hexagonal Al3FeLa3Si2 (No. 189), (10-10) surface plane, thickness t = 18.3 Å / HISS (remark: doubtful: it includes the strain energy of another functional's geometry) / γ_surf: 1.13 J/m2
orthorhombic ordered Hg0.4Zn0.6S (No. 44), (100) surface plane, thickness t = 7.8 Å / PET-OMat-S+D3(BJ) (machine-learned potential) / γ_surf: 0.49 J/m2
tetragonal TcCs2Br4I2 (No. 139), (100) surface plane, thickness t = 15.5 Å / DFT-r2SCAN / γ_surf: 0.12 J/m2
cubic NiRuSc2 (No. 225), (110) surface plane, thickness t = 8.9 Å / HISS (remark: doubtful: it includes the strain energy of another functional's geometry) / γ_surf: 1.97 J/m2
orthorhombic VCs3O2S2 (No. 44), (100) surface plane, thickness t = 13.0 Å / PBEsol+U (remark: doubtful: it includes the strain energy of another functional's geometry) / γ_surf: 0.04 J/m2
rhombohedral BeK2Rb2As2 (No. 166), (11-20) surface plane, thickness t = 11.4 Å / DFT-PBEsol / γ_surf: 0.29 J/m2
tetragonal CdPb2SSe2 (No. 107), (110) surface plane, thickness t = 11.9 Å / DFT-r2SCAN / γ_surf: 0.17 J/m2
orthorhombic Au2Ca2Ba (No. 36), (110) surface plane, thickness t = 8.3 Å / WC (remark: doubtful: it includes the strain energy of another functional's geometry) / γ_surf: 0.66 J/m2
orthorhombic Co6Fe5Si (No. 71), (001) surface plane, thickness t = 17.7 Å / DFT-HSE06 (remark: doubtful: it includes the strain energy of another functional's geometry) / γ_surf: 2.84 J/m2
orthorhombic Ti3PN (No. 63), (110) surface plane, thickness t = 12.1 Å / BEEF-vdW (remark: doubtful: it includes the strain energy of another functional's geometry) / γ_surf: 2.31 J/m2
tetragonal AlZnBaSi2 (No. 119), (100) surface plane, thickness t = 8.9 Å / DFT-HSE06 (remark: doubtful: it includes the strain energy of another functional's geometry) / γ_surf: 0.66 J/m2
VCr3 (Cmcm), (110) surface, 9.3 Å film / DFT-PBEsol / γ_surf: 3.63 J/m2
monoclinic CoSc2Si2 (No. 12), (010) surface plane, thickness t = 3.9 Å / DFT-HSE06 (remark: doubtful: it includes the strain energy of another functional's geometry) / γ_surf: 2.04 J/m2
tetragonal Sn4NiIr (No. 123), (101) surface plane, thickness t = 7.2 Å / vdW-DF-C09 (remark: doubtful: it includes the strain energy of another functional's geometry) / γ_surf: 0.95 J/m2
tetragonal Hf3Ge2 (No. 127), (101) surface plane, thickness t = 9.7 Å / SevenNet-l3i5 (machine-learned potential) / γ_surf: 1.72 J/m2
tetragonal Rh2CaSi2 (No. 139), (100) surface plane, thickness t = 6.1 Å / r²SCAN+SOC (remark: doubtful: it includes the strain energy of another functional's geometry) / γ_surf: 1.78 J/m2